Calculated properties

Crystal, Case, Theory, Remark, Areal density of Zr(film)–Mo(electrode) contacts [per nm²], "Minimum d(Zr–Mo) across the interface (film Zr, electrode Mo) [angstrom]", Mean interfacial bond length between film Zr and electrode Mo [angstrom]
orthorhombic (Pca2_1) Hf0.5Zr0.5O2(001) ferroelectric capacitor with Mo(110) electrodes at zero bias, "8 cation planes thick, ordered alloy, bcc Mo strained to fit the film, abrupt single-domain model, polarization counted from cubic fluorite, with Nb in place of the metal of the electrode's first plane at its top interface, polarized toward the top interface, at the interface that the polarization points away from", r2SCAN+rVV10, not checked against measurements, 13.9, 2.95, 3.39